Q: What does PBEsol give for Al₂SSe₂ (C2/m)?
A: The computed minimum direct energy gap is 1.136 eV.

Q: What does HSE06 give for In2TiAlSb2P2 (P1)?
A: The maximum local spin moment is 0.874 μB.

Q: What does rigid-ion Morse (force field) give for Al₄GeO₈ (C2/m) (+2% uniaxial deformation along [100])?
A: The elastic strain energy is 1.684 meV per atom and the uniaxial stress σ (positive in tension) is 2.789 GPa.

Q: What does LDA give for Ba3Sr (P4/mmm)?
A: The average vF is 3.205 10⁵ m/s.

Q: What does RS-DDH give for AcKSe2 (R-3m) (-3% biaxial strain in the (0001) plane)?
A: The computed band gap is 3.65 eV.

Q: What does LDA give for HfNbZnIn (P4mm)?
A: The volume is 17.6 A^3/atom.

Q: What does PBEsol give for RbAgZnSe2 (Cmme)?
A: The K0 is 21 GPa.

Task: estimate the r²SCAN result for YSc₂In₂N₅ (Cm) ((001) biaxial strain, ε = +1.5%).
Answer: static εr 56.0

Q: What does r²SCAN give for In2AuAlSb2P2 (P1)?
A: The density ρ is 5.987 g/cc, the average nearest-neighbour interatomic distance is 2.499 Å, the cell parameter a is 5.716 Å, the b lattice parameter is 6.612 Å, the unit cell dimension c is 6.705 Å and the ⟨d⟩ from the Au site to its 4 NNs is 2.724 Å.

Task: estimate the r²SCAN result for MgAgInSi (Cm).
Answer: average DOS within approximately ±0.2 eV of the Fermi level 0.270 states/eV per atom, average vF 6.216 10⁵ m/s, intraband plasma frequency ωp (isotropic average) 4.420 eV and direction-averaged resistivity scaling figure of merit (ρ0λ) 20.52 10⁻¹⁶ Ω m²

Q: What does PET-OMAD-S (machine-learned potential) give for Pb₃CdSe₄ (C2/m) (remark: without LO-TO splitting)?
A: The highest Γ-point phonon frequency is 149 cm⁻¹.

Task: estimate the DD-PBE0 result for ZnAl₂Te₄ (Fd3̄m).
Answer: computed minimum direct energy gap 1.219 eV